With r2SCAN meta-GGA, we obtain for Na<sub>4</sub>MoO<sub>5</sub> in P-1 a crystallographic density D<sub>x</sub> of 3.74 g/cm^3, a decomposition energy (negative if stable) of -88 meV atom⁻¹ and an atomisation energy per atom of 4.48 eV atom⁻¹.
With r2SCAN meta-GGA, we obtain for Rb<sub>2</sub>Al<sub>2</sub>Si<sub>3</sub>O<sub>10</sub> in Fdd2 a crystallographic density D<sub>x</sub> of 2.98 g/cm^3, a decomposition energy (negative if stable) of 14 meV atom⁻¹ and an atomisation energy per atom of 6.03 eV atom⁻¹.
Calculations on ottemannite tin sesquisulfide in Pnma with r²SCAN+rVV10 yield a crystallographic density D<sub>x</sub> of 4.67 g/cm^3, a decomposition energy (negative if stable) of -2 meV atom⁻¹ and an atomisation energy per atom of 3.75 eV atom⁻¹. In the lab, Sn2S3 (Pnma) shows a density of 4.806 g/cm³ (ottemannite, calculated from X-ray cell).
With r2SCAN meta-GGA, we obtain for Ba<sub>4</sub>Al<sub>2</sub>Hf<sub>2</sub>O<sub>11</sub> in Cm a crystallographic density D<sub>x</sub> of 6.64 g/cm^3, a decomposition energy (negative if stable) of 35 meV atom⁻¹ and an atomisation energy per atom of 6.54 eV atom⁻¹.
With r2SCAN meta-GGA, we obtain for KSiH3 in R3m a crystallographic density D<sub>x</sub> of 1.26 g/cm^3 and an atomisation energy per atom of 2.66 eV atom⁻¹.
Calculations on HoCoSn in Pnma with r2SCAN meta-GGA yield a crystallographic density D<sub>x</sub> of 9.20 g/cm^3, a decomposition energy (negative if stable) of 39 meV atom⁻¹ and a D(E<sub>F</sub>) of 0.52 per eV per atom.
With DFT (PBEsol), we obtain for Fe2 Si2 Tb1 in No. 139 a crystallographic density D<sub>x</sub> of 7.48 g/cm^3 and a D(E<sub>F</sub>) of 0.86 per eV per atom.
With r²SCAN+rVV10, we obtain for Hf2Se in P-3m1 a crystallographic density D<sub>x</sub> of 11.63 g/cm^3, a decomposition energy (negative if stable) of 70 meV atom⁻¹, an atomisation energy per atom of 6.24 eV atom⁻¹ and a D(E<sub>F</sub>) of 0.28 per eV per atom.
With r²SCAN+rVV10, we obtain for SrLa<sub>2</sub>Rh<sub>3</sub>Si<sub>3</sub> in Pmmn a crystallographic density D<sub>x</sub> of 6.65 g/cm^3, an atomisation energy per atom of 5.63 eV atom⁻¹ and a D(E<sub>F</sub>) of 0.374 per eV per atom.
With r2SCAN meta-GGA, we obtain for CaAg in Cmcm a crystallographic density D<sub>x</sub> of 4.58 g/cm^3, a decomposition energy (negative if stable) of -31 meV atom⁻¹, an atomisation energy per atom of 2.78 eV atom⁻¹ and a D(E<sub>F</sub>) of 0.62 per eV per atom.
Calculations on Ca<sub>5</sub>Sn<sub>2</sub>S<sub>8</sub> in Immm with r2SCAN meta-GGA yield a crystallographic density D<sub>x</sub> of 3.12 g/cm^3, a decomposition energy (negative if stable) of 36 meV atom⁻¹ and an atomisation energy per atom of 4.47 eV atom⁻¹.
Calculations on BaPdSi<sub>3</sub> in I4mm with DFT (PBE) yield a crystallographic density D<sub>x</sub> of 5.43 g/cm^3, a decomposition energy (negative if stable) of -34 meV atom⁻¹, an atomisation energy per atom of 4.36 eV atom⁻¹ and a D(E<sub>F</sub>) of 0.37 per eV per atom.
Calculations on TlGeSbO6 in P312 with r²SCAN+rVV10 yield a crystallographic density D<sub>x</sub> of 7.74 g/cm^3 and an atomisation energy per atom of 4.43 eV atom⁻¹.
With r²SCAN+U, we obtain for BaY<sub>2</sub>NiO<sub>5</sub> in Immm a crystallographic density D<sub>x</sub> of 6.11 g/cm^3 and a decomposition energy (negative if stable) of 0 meV atom⁻¹.
Calculations on ScIrBi in F-43m with DFT (PBE) yield a crystallographic density D<sub>x</sub> of 10.85 g/cm^3, a decomposition energy (negative if stable) of 91 meV atom⁻¹, an atomisation energy per atom of 5.25 eV atom⁻¹ and a D(E<sub>F</sub>) of 0.88 per eV per atom.
With r2SCAN meta-GGA, we obtain for Y2Ru2Al in Cmmm a crystallographic density D<sub>x</sub> of 6.40 g/cm^3, a decomposition energy (negative if stable) of 175 meV atom⁻¹, an atomisation energy per atom of 5.22 eV atom⁻¹ and a D(E<sub>F</sub>) of 0.67 per eV per atom.
With r2SCAN meta-GGA, we obtain for Ni<sub>2</sub>BiSb in P-6m2 a crystallographic density D<sub>x</sub> of 10.23 g/cm^3, a decomposition energy (negative if stable) of 22 meV atom⁻¹, an atomisation energy per atom of 3.64 eV atom⁻¹ and a D(E<sub>F</sub>) of 0.52 per eV per atom.
With r2SCAN meta-GGA, we obtain for K<sub>8</sub>(O<sub>2</sub>)(PO<sub>4</sub>)<sub>2</sub> in C2/m a crystallographic density D<sub>x</sub> of 2.54 g/cm^3 and an atomisation energy per atom of 4.22 eV atom⁻¹.
Calculations on SnGeS4 in C2/m with r²SCAN+rVV10 yield a crystallographic density D<sub>x</sub> of 3.83 g/cm^3, a decomposition energy (negative if stable) of 49 meV atom⁻¹ and an atomisation energy per atom of 3.72 eV atom⁻¹.
Calculations on TlMgCl3 in Pnma with r²SCAN+rVV10 yield a crystallographic density D<sub>x</sub> of 4.45 g/cm^3, a decomposition energy (negative if stable) of 22 meV atom⁻¹ and an atomisation energy per atom of 3.45 eV atom⁻¹.
With r²SCAN+rVV10, we obtain for CaAlTeI<sub>3</sub> in P2<sub>1</sub>/m a crystallographic density D<sub>x</sub> of 4.20 g/cm^3, a decomposition energy (negative if stable) of 91 meV atom⁻¹ and an atomisation energy per atom of 3.29 eV atom⁻¹.
With r2SCAN meta-GGA, we obtain for NaScO<sub>2</sub> in C2/c a crystallographic density D<sub>x</sub> of 3.66 g/cm^3 and an atomisation energy per atom of 5.78 eV atom⁻¹.
With DFT (PBE), we obtain for yttrium disilicide (YSi<sub>2</sub>) in P6/mmm a crystallographic density D<sub>x</sub> of 4.18 g/cm^3, a decomposition energy (negative if stable) of 90 meV atom⁻¹, an atomisation energy per atom of 4.97 eV atom⁻¹ and a D(E<sub>F</sub>) of 0.68 per eV per atom. As measured, YSi2 (P6/mmm) has a density of 4.265 g/cm³ (hexagonal, X-ray).
Calculations on K4AgBr5 in R-3m with r²SCAN+rVV10 yield a crystallographic density D<sub>x</sub> of 3.44 g/cm^3, a decomposition energy (negative if stable) of 19 meV atom⁻¹ and an atomisation energy per atom of 3.08 eV atom⁻¹.
With DFT (PBE), we obtain for AcIr2B2 in I4/mmm a crystallographic density D<sub>x</sub> of 12.65 g/cm^3, a decomposition energy (negative if stable) of 65 meV atom⁻¹, an atomisation energy per atom of 6.78 eV atom⁻¹ and a D(E<sub>F</sub>) of 0.34 per eV per atom.
With r²SCAN+rVV10, we obtain for EuTl<sub>2</sub>As<sub>2</sub> in R-3m a crystallographic density D<sub>x</sub> of 8.13 g/cm^3, a decomposition energy (negative if stable) of 62 meV atom⁻¹, an atomisation energy per atom of 3.18 eV atom⁻¹ and a D(E<sub>F</sub>) of 0.27 per eV per atom.
With r²SCAN+D4, we obtain for zirconium nitride chloride (ZrNCl) in P-3m1 a crystallographic density D<sub>x</sub> of 4.21 g/cm^3 and a decomposition energy (negative if stable) of 6 meV atom⁻¹.
Calculations on TiCu<sub>2</sub>Si<sub>2</sub> in I4/mmm with r2SCAN meta-GGA yield a crystallographic density D<sub>x</sub> of 5.71 g/cm^3, an atomisation energy per atom of 4.66 eV atom⁻¹ and a D(E<sub>F</sub>) of 0.222 per eV per atom.
With r2SCAN meta-GGA, we obtain for rock-salt SrS in Fm-3m a crystallographic density D<sub>x</sub> of 3.60 g/cm^3, a decomposition energy (negative if stable) of -381 meV atom⁻¹ and an atomisation energy per atom of 4.84 eV atom⁻¹. In the lab, it shows a density of 3.643 g/cm³ and a cohesive energy of 212 kcal/mol (0 K).
With r2SCAN meta-GGA, we obtain for sodium lanthanum sulfide (NaLaS<sub>2</sub>) in Cmmm a crystallographic density D<sub>x</sub> of 3.70 g/cm^3 and an atomisation energy per atom of 4.84 eV atom⁻¹.
Calculations on CeNiSn in Pnma with r2SCAN meta-GGA yield a crystallographic density D<sub>x</sub> of 8.13 g/cm^3, a decomposition energy (negative if stable) of 27 meV atom⁻¹, an atomisation energy per atom of 4.59 eV atom⁻¹ and a D(E<sub>F</sub>) of 1.07 per eV per atom.
Calculations on rubidium germanium bromide (RbGeBr<sub>3</sub>) in Cc with r²SCAN+rVV10 yield a crystallographic density D<sub>x</sub> of 3.90 g/cm^3 and an atomisation energy per atom of 3.05 eV atom⁻¹.